compound  system  method  remark  result
bare TiN(100)  reaction Ru(EtCp)(dmpd) → Ru(EtCp)* + dmpd* (Ru(EtCp)(dmpd) = (2,4-dimethylpentadienyl)(ethylcyclopentadienyl)ruthenium) at a full inhibitor layer of 3-hexyne (bound by hexyne → C6H9* + ½ H2; 2.8 per nm²), 1.78 nm² cell, gas at 10 Pa  transition-state theory on optB88-vdW//r²SCAN+rVV10  not checked against measurements; from a constrained structure, not a true saddle; with estimated vibrations  base-10 logarithm of the unimolecular rate constant from the adsorbed state in s⁻¹ at 250 °C -37.8
thermal ALD of Rh on Rh(111) from Rh(CH2CHCHCH2)Cp, then HI, then H2  doses: 10 Pa for 2 s then 100 Pa for 10 s then 100 Pa for 10 s, with 5 s purges  a mean-field microkinetic model on optB88-vdW//rev-vdW-DF2 (worse than guessing on published processes)  this model missed its lab check; the precursor already loosens a ligand as it lands; the model has no sink for the precursor's carbon, so any that stays limits growth  lower limit of the ALD temperature window (scanned from 50 to 400 °C) 325 °C
CH3OH/Mo(321)  -  rev-vdW-DF2  -  nearest surface Mo distance from adsorbate O 2.32 Å; maximum C-H bond length within the adsorbate 1.10 Å; intramolecular C–O bond length of the adsorbed species 1.46 Å; intramolecular O–H bond length of the adsorbed species 1.00 Å
elementary step Si3H8* → SiH3SiH2SiH2* + H* on the Ni-terminated (100) surface of δ-Ni2Si (axes b < a < c)  -  r²SCAN+rVV10//rev-vdW-DF2  the same calculation in rev-vdW-DF2 missed its lab check; the barrier may be too low, as DFT didn't follow the whole path; it probably has a faster way to split  transition-state energy relative to the gas-phase reactant -3.92 eV
a-In-Zn-O (cation ratio In:Zn = 1:1)  O atom (bonded to 1 In and 2 Zn at 1.91 to 2.03 Å), no defects, quench #2  DFT (r2SCAN)  such values missed their lab check; a learned potential made the glass  nuclear quadrupole coupling constant C_Q of ¹⁷O 4.43 MHz; asymmetry ηQ of the quadrupole coupling tensor 0.83
hydroxylated α-Al2O3 (0001) facet with bridge-bonded OH at a surface concentration of 15.3/nm²  Al atom (bonded to O and 2 C, and to O of the surface) of intact adsorbed AlMe2(OiPr), at a coverage of 0.73/nm²  HSE06 ΔSCF on r²SCAN+rVV10 geometries  its lab check passed, but had no case like this  Al 2p3/2 BE shift from the substrate signal -0.28 eV
the gas-phase reaction Ir(C5Me5)(CO)2 + H2 → IrH(CO)2 + C5Me5H  -  CCSD(T)//PBE0-D3(BJ)  not checked against measurements; the saddle lies below the separated products; oxidative addition wasn't searched  ΔH‡ (298 K), one step, relative to separated reactants 163.3 kJ/mol
freestanding ZrO2 membrane with (101) faces and 2 cation layers, derived from the tetragonal P42/nmc polymorph  bare slab, Miller indices for a 3.6 × 3.6 × 5.2 Å cell  r²SCAN+rVV10  not checked against measurements; the k-mesh can miss a band edge  average bulk-based EA of the two surfaces 3.02 eV
B2H6 adsorbed on Si0.5Ge0.5(100) terminated by OH at every dimer Si and H at every dimer Ge, on alternating sides of the row  non-dissociative adsorption, θ = 0.82 nm⁻²  RPBE-D3//r²SCAN+rVV10  not checked against measurements; one random arrangement of the alloy  adsorption energy (negative if bound) -0.26 eV
the aqueous cleavage of the Si-O bond of SiH(OSiH3)2-OSiH3 (a cluster model of hydrogen silsesquioxane) by F⁻  3 further explicit waters, etchant at 1 mol/L, associative path  ωB97M-V/SMD//B3LYP-D4  this method missed its lab check  electronic energy of the reactant complex relative to the isolated reactants -29.4 kJ/mol; ΔE_elec of TS1 (Si-F formation) vs. separated reactants -44.2 kJ/mol; ΔEel(separated reactants → intermediate adduct) -53.9 kJ/mol; electronic energy of the second transition state (Si–O bond breaking) with respect to the isolated reactants -12.1 kJ/mol; relative electronic energy of the product complex (separated reactants set to zero) -46.3 kJ/mol
clean W(110)  reaction [C2H5S]* + Mo(CO)6 → [C2H5S]Mo(CO)5* + CO at a full inhibitor layer of ethanethiol (bound by EtSH → C2H5S* + ½ H2; 6.1 per nm²), less one molecule per cell,, lateral cell area 1.48 nm², under 10 Pa of gas  transition-state theory on rev-vdW-DF2//r²SCAN+rVV10  not checked against measurements; an unconfirmed saddle; other bonds change too; with estimated vibrations  base-10 logarithm of the unimolecular rate constant from the adsorbed state in s⁻¹ at 250 °C 4.0
gaseous Zr(CH2tBu)Cl3  name: trichloro(neopentyl)zirconium  ωB97M-V//ωB97X-D3(BJ)  -  Zr-centred 4d character of the orbital holding the additional electron in the structurally relaxed anion 75 %; Cl-centred 3p character of the orbital holding the additional electron in the structurally relaxed anion 9 %; Zr-centred 5s character of the orbital holding the additional electron in the structurally relaxed anion 6 %; proportion of the added electron's orbital lying outside the occupied shells of the free atoms at the optimized anion geometry 6 %; root-mean-square orbital radius r_rms of the excess electron (relaxed anion) 1.6 Å
Mo((CH3)3CN) adsorbed on Si-terminated hexagonal MoSi2(10-11)  -  RPBE//rev-vdW-DF2  the same calculation in rev-vdW-DF2 missed its lab check  formation energy ΔEf with respect to solid molybdenum and gaseous CH4, NH3 and H2 3.86 eV
Σ9 (771)/(-5-57) asymmetric tilt CSL boundary about the [1-10] axis in fcc Cu  -  RPBE  the same calculation in r2SCAN missed its lab check; a lower structure may exist; may depend on the cell's size  γGB 0.673 J/m²
amorphous In-Ga-Zn oxide (In:Ga:Zn = 2:1:1)  O atom (bonded to 3 In and 1 Zn; to 3 In without the defect; 3.48 Å from the defect) at interstitial H (charge -1; as a hydroxyl; nearest metals Zn at 2.5 Å, Zn at 2.6 Å, Ga at 2.7 Å, In at 2.8 Å and Ga at 3.0 Å)  HSE06 on r²SCAN geometries  such values missed their lab check; a learned potential made the glass; the structure isn't a minimum in HSE06; metals trap two of the electrons, and in HSE06 such forms are almost never as stable as charge +1; includes a lasting rearrangement of the glass; the sign means little, as η is near 1  nuclear quadrupole coupling constant C_Q of ¹⁷O 3.51 MHz
product complex of the gas-phase ligand exchange Ir(acac)(CO)2 + SiH3N(CH3)2 → Ir(N(CH3)2)(CO)2 + SiH3OC(CH3)(CHC(CH3)(O))  singlet; acac: acetylacetonate  ωB97X-D3(BJ)  -  ΔS with respect to the free reactants at 298 K and 1 bar -173.4 J/(mol K); Hirshfeld fragment charge (first reactant) 0.11 e